Simulation summary

Task: estimate the r²SCAN result for Mg2TiB6 (P6/mmm).
Answer: mass density 3.23 g cm⁻³, decomposition energy ΔE_d (compound minus competing phases) 18 meV atom⁻¹, cohesive energy 5.50 eV per atom and N(E_F) 0.21 per eV per atom

Q: What does r²SCAN give for a CsBaSb(10-10) slab (P-62m)?
A: The E_surf is 0.37 J m-2.

Q: What does r²SCAN give for Pd5Cu5B2 (F-43m)?
A: The formation energy per atom is -0.16 eV per atom.

Q: What does r2SCAN+DMFT at 600 K with a fixed double counting give for TiTa6MnFe8Sb8 (F-43m) (double counting: fixed, bands: r2scan, kelvin: 600) (remark: with mostly assumed scattering)?
A: The paramagnetic-state power factor at 600 K from dynamical mean-field theory is 23.5 μW/(cm K²) and the κ_e(600 K) from paramagnetic DMFT is 2.0 W/m-K.

Q: What does r2SCAN, harmonic give for NaPd3Tl5 (P6/mmm) (element: Na)?
A: The lowest zone-centre optical mode frequency calculated with r2SCAN (negative if imaginary) is 29 cm-1, the ω_max(Γ) (r2SCAN, no LO-TO splitting) is 197 cm-1, the r2SCAN frequency of the softest cell-doubling mode (imaginary shown as negative) is -5 cm-1 and the maximum phonon energy ħω_max (r²SCAN) is 197 cm-1.

Q: What does r²SCAN give for Li4CuZnSi2 (P-4m2)?
A: The width of the transparency window above the lowest plasmon is 0.58 eV, the bandwidth of hyperbolic dispersion is 0.00 eV, the chroma C* is 26, the CIELAB lightness is 57, the a* (+ red, − green) is -8 and the b* is -25.

Task: estimate the r²SCAN result for aluminium monoxycarbide (Pmc2_1).
Answer: shear modulus μ 96 GPa and modulus of elasticity 242 GPa

Task: estimate the r²SCAN result for Na3Co3Ge4O14 (Cm) (temperature: 300).
Answer: maximum directional lattice thermal conductivity at room temperature from the Boltzmann transport equation with r2SCAN 12.90 W/m-K, average lattice thermal conductivity κ_L at room temperature without isotope scattering (Boltzmann transport equation, r2SCAN) 8.75 W/m-K, four-phonon contribution to the total scattering rate of heat-carrying phonons at room temperature (BTE, r2SCAN) 13.2 %, phonon mean free path at 50% cumulative lattice thermal conductivity at room temperature (BTE, r2SCAN) 25.0 nm, a-axis lattice thermal conductivity at room temperature (r2SCAN, phonon BTE) 11.23 W/m-K and κ_L along b at room temperature (r2SCAN, phonon BTE) 12.90 W/m-K

Q: What does HSE06 give for Mg6TiO8 (Fm-3m)?
A: The calculated E_g is 5.55 eV.

Q: What does r²SCAN give for Co2OsGe4 (I4_1/a)?
A: The mass density is 9.92 g cm⁻³, the decomposition energy ΔE_d (compound minus competing phases) is 49 meV atom⁻¹, the cohesive energy is 4.76 eV per atom and the N(E_F) is 0.05 per eV per atom.

Task: estimate the HSE06, on the structure from r2SCAN result for Ti2Ta3V3O16 (P1).
Answer: ε_∞ 5.30

Task: estimate the r²SCAN result for CrV3N4 (P-6m2).
Answer: volume 8.3 Å3/atom

Task: estimate the r2SCAN, averaged at 300 K, over all directions result for Mg4HfN4 (P-43m).
Answer: average hole effective mass 1.83 m0

Q: What does r²SCAN give for Ti3W2ReSi12 (P6_422)?
A: The volume is 13.5 Å3/atom.

Q: What does r2SCAN+rVV10 give for BiSb2Te3 (P-3m1)?
A: The volume is 33.3 Å3/atom.

Task: estimate the r2SCAN+rVV10 result for NaB7N7(H2PO2) (P-1).
Answer: mass density 2.16 g cm⁻³ and cohesive energy 6.03 eV per atom

Q: What does r²SCAN give for cubic perovskite potassium metatantalate?
A: The mass density is 7.00 g cm⁻³, the decomposition energy ΔE_d (compound minus competing phases) is -86 meV atom⁻¹ and the cohesive energy is 6.39 eV per atom.
In experiments on it, the density is 7.022 g/cm³ (cubic perovskite, calculated from crystal structure).

Q: What does r²SCAN give for Ba2YVO6 (Fm-3m)?
A: The volume is 14.1 Å3/atom.

Q: What does r²SCAN give for Cu3SiS4 (I-42m)?
A: The ρ_ph(300 K) along the best-conducting direction (r2SCAN) is 58.03 μΩ-cm, the resistivity ratio of the least conductive to the most conductive direction at the r2SCAN level is 1.05, the ρ_ph(77 K) from Ziman's formula with r2SCAN is 8.71 μΩ-cm, the temperature coefficient of the phonon-limited resistivity at room temperature is 0.387 % per K, the Drude relaxation time at room temperature (r2SCAN) is 12.2 fs and the r2SCAN plasma frequency is 2.61 eV.

Q: What does r²SCAN give for V2Mn5Co2Al3 (P-3m1)?
A: The mass density is 6.19 g cm⁻³, the decomposition energy ΔE_d (compound minus competing phases) is 36 meV atom⁻¹, the cohesive energy is 4.15 eV per atom and the N(E_F) is 0.53 per eV per atom.

Q: What does r2SCAN+rVV10 give for BaHg2Zn2S5 (P222_1)?
A: The total magnetic moment per atom is 0.00 Bohr magnetons per atom.

Task: estimate the r²SCAN result for 2H-elemental silicon.
Answer: mean linear thermal expansion coefficient at room temperature within the full quasi-harmonic approximation (r2SCAN) 2.8 10⁻⁶/K and proportion of the positive part of the thermal expansion coefficient α at room temperature cancelled by phonons with Grüneisen parameter γ < 0, from the r2SCAN functional 31 %
Experiment gives Si (diamond, Fd-3m) a linear thermal expansion coefficient of 2.59 10⁻⁶/K (300 K).

Q: What does r²SCAN give for a Zn10PbSn(100) slab (I4_1/amd)?
A: The work function is 4.03 eV.

Q: What does r2SCAN+U give for K4NaCaNi6O12 (P1) (remark: the magnetic order is undecided)?
A: The magnetic energy difference ΔE = E_other − E_FM (lowest-energy other order) is -21 meV per magnetic atom.

Task: estimate the G₀W₀@r2SCAN result for LiGe (Cmcm).
Answer: excited-electron lifetime at 2 eV from one-shot GW 13.6 fs, inelastic mean free path (IMFP) of 2 eV electrons from G₀W₀ 11.4 nm, inelastic mean free path (IMFP) of 5 eV electrons from G₀W₀ 1.6 nm, inelastic lifetime τ of 2 eV holes in the G0W0 approximation 5.7 fs and G0W0 hole inelastic mean free path at 2 eV 4.3 nm

Task: estimate the r²SCAN result for Rb2Ba2SbP (P-6m2).
Answer: volume 36.9 Å3/atom

Q: What does HSE06+D3 give for aluminium monoselenide (P6_3/mmc)?
A: The formation energy per atom is -0.78 eV per atom.

Task: estimate the r²SCAN result for Ni2RuAl3 (P4/mmm).
Answer: shear modulus μ 108 GPa and modulus of elasticity 272 GPa

Task: estimate the r²SCAN result for ScRh2In (P4/mmm).
Answer: volume 16.3 Å3/atom

Task: estimate the PBEsol result for ThNi2Si2 (I4/mmm).
Answer: pressure coefficient of the highest zone-center phonon frequency 5.18 cm⁻¹ per GPa, mode Grüneisen parameter of the highest-frequency zone-center phonon 2.27, pressure coefficient of the highest-frequency Raman mode 5.18 cm⁻¹ per GPa, minimum Grüneisen parameter of zone-center modes above 50 cm⁻¹ 1.46, bulk modulus B under hydrostatic conditions 165 GPa and maximum phonon frequency ω_max at the Gamma point (no NAC) 375 cm-1

Q: What does r²SCAN give for Fe2Sn3Sb (Fmm2)?
A: The bulk modulus B is 76 GPa.

Q: What does Boltzmann equation in PET-MAD, on a structure that the potential relaxed and DFT didn't give for Cs2RbInBiAs (C2/m) (temperature: 300)?
A: The wave-like tunneling fraction of κ_L at room temperature from the Boltzmann transport equation with a machine learning potential is 23.00 %, the 4-phonon scattering normalised by total scattering for heat-transporting modes at room temperature (phonon Boltzmann equation, MLFF) is 17.1 %, the Λ_50 at room temperature (phonon BTE, MLIP) is 7.6 nm, the κ_ph(300 K) along a from Boltzmann transport with a machine-learned force field is 0.32 W/m-K, the phononic thermal conductivity κ_ph parallel to the crystallographic b axis at room temperature from the BTE with a machine learning potential (MLP) is 0.40 W/m-K and the κ_L along c at room temperature (MLIP-BTE) is 0.24 W/m-K.